formula  symmetry  case  functional  D(E) averaged from about 0.4 eV below to about 0.4 eV above EF [states/eV per atom]
Hf6Zr2N  Fm-3m  Pb substituting for Hf, 1 in 24  GGA-PBEsol  1.039